Simulation summary

TiNi4 (R-3m) / DFT-PBEsol / mean atomic volume 11.3 Å³ per atom
Hf1 Mo1 S2 Te2 (P3m1, no. 156) / r2SCAN+rVV10 / ΔH_f -0.86 eV atom⁻¹
As1 B3 P2 (Pmm2, no. 25) / DFT-PBEsol / cell length a 3.256 angstrom / length of lattice vector b 9.769 angstrom / c-axis lattice parameter 4.607 angstrom / density 3.837 g/cm³ / mean NN distance 1.974 angstrom / distance from boron to the closest atom in its first coordination shell 1.948 angstrom
Pd2AuTl (P4/mmm) / DFT-PBEsol / DOS within ~0.4 eV of E_F 0.361 states/eV per atom
C18H12N2O2 (P-1) / r2SCAN+D3(BJ) (remark: without LO-TO splitting) / highest-frequency Γ mode without LO–TO splitting 3210 cm-1
Mg1 S4 Ta2 (Imm2, no. 44), at 4 GPa / DFT-HSE06 / calculated lowest direct band-gap energy E_dir 0.981 eV
Nb4 Ti1 (C2/m, no. 12), ε_[100] = -0.8%, uniaxial / r2SCAN+rVV10 / DOS within ~0.2 eV of E_F 1.363 states/eV per atom
Cd1 Pb6 Se8 Sn1 (P2/m, no. 10), at the lattice parameters of Pb₆CdSnS₈ / DFT-r2SCAN / mean NN distance 2.896 angstrom / average distance from the Se site to its 6 nearest neighbors 2.949 angstrom
DyCuNiGe2 (I-4m2) / DFT-PBEsol / net spin moment 0.95 Bohr magnetons per atom
Be1 N4 Sc2 Si1 (I4̄2m, no. 121) / DD-r2SCANH / calculated lowest direct band-gap energy E_dir 4.352 eV
Cl4 Cu1 Sr1 (I4/mcm, no. 140) / DFT-PBEsol / net spin moment 0.16 Bohr magnetons per atom
AuPb (P63/mmc) / DFT-HSE06 / elastic tensor component C13 50.60 GPa / elastic tensor component C33 125.8 GPa / elastic tensor component C44 23.18 GPa / Poisson's ratio (Voigt–Reuss–Hill average) 0.389 / polycrystalline longitudinal elastic wave velocity v_l 2.579 km s⁻¹ / polycrystalline transverse sound velocity 1.099 km s⁻¹